First-principles data

| formula | space group | theory | D(E) averaged from about 0.2 eV below to about 0.2 eV above EF [states/eV per atom] | modulus of rigidity (Hill average) [GPa] | Hill Young's modulus EH [GPa] | elastic stiffness constant C11 [GPa] | elastic stiffness constant C12 [GPa] | elastic stiffness constant C13 [GPa] |
|---|---|---|---|---|---|---|---|---|
| InGa2Te2 | R3m | DFT-PBEsol | 0.319 | 24.05 | 60.65 | 72.26 | 26.96 | 28.59 |